Computed values

Task: estimate the r2SCAN+rVV10 result for rhombohedral FrAcS2 (R-3m, #166).
Answer: minimum Ac–S interatomic distance 3.01 angstrom and minimum Fr–S interatomic distance 3.62 angstrom